Computed values

Crystal, Space group, System, Method, Largest ratio of power factor to scattering time at 300 K [×10¹⁰ W/(m K² s)], Largest ratio of power factor to scattering time at 600 K [×10¹⁰ W/(m K² s)], Largest ratio of power factor to scattering time at 900 K [×10¹⁰ W/(m K² s)]
SrMg2P2, P-3m1, holes, HSE06+SOC, 13, 37, 64